Calculations on the gas-phase dissociative electron attachment e⁻ + GaMe2(NMe2) → GaMe2 + NMe2⁻ with r2SCAN-D4//ωB97X-D3(BJ) (remark: not checked against measurements) yield a thermodynamic threshold (T = 0 K) of 2.78 eV.
With ωB97M-V//ωB97X-D3(BJ), we obtain for the gas-phase dissociative electron attachment e⁻ + LaCl3(AsH3) → LaCl2(AsH3)⁻ + Cl (remark: not checked against measurements; a ground state's spin is unsure) a thermodynamic threshold (T = 0 K) of 4.62 eV.
With PBE0-D3(BJ)//ωB97X-D3(BJ), we obtain for the dissociative attachment of a free electron to SeH(NH2) (gas phase, products Se(NH2)⁻ and H) (remark: not checked against measurements) a thermodynamic threshold (T = 0 K) of 1.45 eV.
With B2GP-PLYP-D3(BJ)//ωB97X-D3(BJ), we obtain for gas-phase CF2⁺ formation via e⁻ + CHF2CF2 → CHF2 + CF2⁺ + 2e⁻ (parent molecule: 1,1,2,2-tetrafluoroethyl radical) (remark: not checked against measurements) a thermodynamic threshold (T = 0 K) of 13.58 eV.
Calculations on the gas-phase dissociative electron attachment e⁻ + HNEtMe → NHEt + CH3⁻ (parent molecule: ethylmethylamine) with PBE0-D3(BJ)//ωB97X-D3(BJ) (remark: not checked against measurements) yield a thermodynamic threshold (T = 0 K) of 3.40 eV.
Calculations on the dipolar dissociation (DD) channel e⁻ + GaO2 → O⁻ + [GaO]⁺ + e⁻ (gas phase) with B2GP-PLYP-D3(BJ)//ωB97X-D3(BJ) (remark: not checked against measurements) yield a thermodynamic threshold (T = 0 K) of 11.64 eV.
Calculations on the gas-phase reaction e + TaOBr → TaO + Br⁺ + 2e with CCSD(T)//ωB97X-D3(BJ) (remark: not checked against measurements; a ground state's spin is unsure) yield a thermodynamic threshold (T = 0 K) of 15.19 eV.
Calculations on the gas-phase dissociative ionization e⁻ + WOCl4 → WOCl3 + Cl⁺ + 2 e⁻ with B2GP-PLYP-D3(BJ)//ωB97X-D3(BJ) (remark: not checked against measurements) yield a thermodynamic threshold (T = 0 K) of 15.92 eV.
Calculations on the gas-phase electron-impact dissociative ionization Ni(NH2) + e⁻ → NH2⁺ + Ni + 2e⁻ with PBE0-D3(BJ)//ωB97X-D3(BJ) (remark: not checked against measurements; the double hybrid and the other functionals disagree) yield a thermodynamic threshold (T = 0 K) of 13.74 eV.
Calculations on the gas-phase ion-pair formation e⁻ + W(CO)4(CNMe) → W(CO)3(CNMe)⁻ + CO⁺ + e⁻ (CNMe: methyl isocyanide) with ωB97M-V//ωB97X-D3(BJ) (remark: not checked against measurements) yield a thermodynamic threshold (T = 0 K) of 14.60 eV.
With r2SCAN-D4//ωB97X-D3(BJ), we obtain for the gas-phase reaction e + TiH2F2 → TiHF2 + H⁺ + 2e (remark: not checked against measurements) a thermodynamic threshold (T = 0 K) of 16.14 eV.
With ωB97M-V//ωB97X-D3(BJ), we obtain for the gas-phase ion-pair formation e⁻ + NiO2 → NiO⁺ + O⁻ + e⁻ (remark: not checked against measurements; a ground state's spin is unsure) a thermodynamic threshold (T = 0 K) of 10.61 eV.
With PBE0-D3(BJ)//ωB97X-D3(BJ), we obtain for the gas-phase ion-pair formation e⁻ + MoO2(OiPr) → MoO2⁻ + OiPr⁺ (rearranged) + e⁻ (remark: not checked against measurements) a thermodynamic threshold (T = 0 K) of 8.03 eV.
With ωB97M-V//ωB97X-D3(BJ), we obtain for the dipolar dissociation (DD) channel e⁻ + SiH2ClI → I⁻ + [SiH2Cl]⁺ + e⁻ (gas phase) (remark: not checked against measurements) a thermodynamic threshold (T = 0 K) of 7.96 eV.
Calculations on the dissociative attachment of a free electron to SiCl2(SH) (gas phase, products SiCl(SH)⁻ and Cl) with B2GP-PLYP-D3(BJ)//ωB97X-D3(BJ) (remark: not checked against measurements) yield a thermodynamic threshold (T = 0 K) of 1.88 eV.
Calculations on the gas-phase DEA channel AlO(OH) + e⁻ → AlO + OH⁻ with ωB97M-V//ωB97X-D3(BJ) (remark: not checked against measurements) yield a thermodynamic threshold (T = 0 K) of 3.07 eV.
With PBE0-D3(BJ)//ωB97X-D3(BJ), we obtain for I⁻ production by DEA to gas-phase SnI4 with SnI3 as the neutral fragment (remark: not checked against measurements) a thermodynamic threshold (T = 0 K) of -0.71 eV.
Calculations on the gas-phase dissociative ionization e⁻ + BCl2(NMe2) → BCl2⁺ + NMe2 + 2 e⁻ with PBE0-D3(BJ)//ωB97X-D3(BJ) (remark: not checked against measurements) yield a thermodynamic threshold (T = 0 K) of 12.63 eV.
Calculations on the gas-phase ion-pair formation e⁻ + V(vinyl)Cl3 → V(vinyl)Cl2⁺ + Cl⁻ + e⁻ with PBE0-D3(BJ)//ωB97X-D3(BJ) (remark: not checked against measurements; a ground state's spin is unsure) yield a thermodynamic threshold (T = 0 K) of 7.96 eV.
With B2GP-PLYP-D3(BJ)//ωB97X-D3(BJ), we obtain for the gas-phase dissociative ionization e⁻ + HfCp2F2 → HfCpF2 + Cp⁺ + 2 e⁻ (remark: not checked against measurements) a thermodynamic threshold (T = 0 K) of 12.33 eV.
Calculations on the gas-phase dissociative ionization e⁻ + AlH(NEt2) → Al(NEt2)⁺ + H + 2 e⁻ with PBE0-D3(BJ)//ωB97X-D3(BJ) (remark: not checked against measurements) yield a thermodynamic threshold (T = 0 K) of 9.27 eV.
Calculations on the gas-phase ion-pair formation e⁻ + MoPhF5 → MoPhF4⁺ (rearranged) + F⁻ + e⁻ with ωB97M-V//ωB97X-D3(BJ) (remark: not checked against measurements; a ground state's spin is unsure) yield a thermodynamic threshold (T = 0 K) of 8.13 eV.
Calculations on the gas-phase dissociative electron attachment e⁻ + HfCl3(OEt) → HfCl2(OEt)⁻ + Cl with ωB97M-V//ωB97X-D3(BJ) (remark: not checked against measurements) yield a thermodynamic threshold (T = 0 K) of 4.37 eV.
With PBE0-D3(BJ)//ωB97X-D3(BJ), we obtain for the gas-phase ion-pair formation e⁻ + GeHEt2 → GeHEt⁻ + C2H5⁺ + e⁻ (remark: not checked against measurements) a thermodynamic threshold (T = 0 K) of 9.28 eV.
Calculations on the gas-phase dissociative electron attachment e⁻ + BCl(NMe2)2 → BCl(NMe2)⁻ + NMe2 with PBE0-D3(BJ)//ωB97X-D3(BJ) (remark: not checked against measurements) yield a thermodynamic threshold (T = 0 K) of 4.17 eV.
Calculations on the gas-phase ion-pair formation e⁻ + CHF=CF → CHFC⁺ + F⁻ + e⁻ (parent molecule: 1,2-difluorovinyl radical) with PBE0-D3(BJ)//ωB97X-D3(BJ) (remark: not checked against measurements) yield a thermodynamic threshold (T = 0 K) of 12.28 eV.
Calculations on the gas-phase dissociative electron attachment e⁻ + Co(CO)2(NO)(NCMe) → Co(CO)2(NO)⁻ + MeCN (NCMe: acetonitrile) with B2GP-PLYP-D3(BJ)//ωB97X-D3(BJ) (remark: not checked against measurements) yield a thermodynamic threshold (T = 0 K) of -0.58 eV.
With B2GP-PLYP-D3(BJ)//ωB97X-D3(BJ), we obtain for gas-phase SH⁺ formation via e⁻ + V(SH)3 → V(SH)2 + SH⁺ + 2e⁻ (remark: not checked against measurements) a thermodynamic threshold (T = 0 K) of 13.17 eV.
With r2SCAN-D4//ωB97X-D3(BJ), we obtain for the gas-phase dissociative electron attachment e⁻ + BH2Ph → BH2⁻ + Ph (remark: not checked against measurements; a ground state's spin is unsure) a thermodynamic threshold (T = 0 K) of 4.33 eV.
With B2GP-PLYP-D3(BJ)//ωB97X-D3(BJ), we obtain for the gas-phase dissociative ionization e⁻ + Ga(EtCp)Me2 → GaMe2⁺ + EtCp + 2 e⁻ (remark: not checked against measurements) a thermodynamic threshold (T = 0 K) of 8.91 eV.
Calculations on the dipolar dissociation (DD) channel e⁻ + AlF2(NH2) → F⁻ + [AlF(NH2)]⁺ + e⁻ (gas phase) with PBE0-D3(BJ)//ωB97X-D3(BJ) (remark: not checked against measurements) yield a thermodynamic threshold (T = 0 K) of 10.98 eV.
Calculations on the gas-phase dissociative ionization e⁻ + MoCl5(NHMe2) → MoCl4(NHMe2)⁺ + Cl + 2 e⁻ with B2GP-PLYP-D3(BJ)//ωB97X-D3(BJ) (remark: not checked against measurements) yield a thermodynamic threshold (T = 0 K) of 9.92 eV.